DFT results

| Compound | Symmetry | Functional | Computed band gap Eg [eV] |
|---|---|---|---|
| MgCdO2 (magnesium cadmium oxide) | #166 | DD-r²SCANH with spin-orbit coupling | 4.0 |